Simulation summary

Task: estimate the HSE06+BSE result for delafossite CuAlO2 in R-3m (+0.8% uniaxial strain along [11-20]).
Answer: E_opt (first bright exciton) 3.586 eV and BSE refractive index at 589 nm 2.464